DFT results

(0 1 0)-oriented monoclinic Al$_3$PAs$_2$ surface [Cc, No. 9], 17.9 Å thick film / HSE06@PBE / E$_{vac}$ − E$_{VBM}$: 5.8 eV
(1 0 0)-oriented orthorhombic Li$_2$GeO$_3$ surface [Cmc2$_1$, No. 36], 9.7 Å thick film / HSE06@PBE / E$_{vac}$ − E$_{VBM}$: 7.5 eV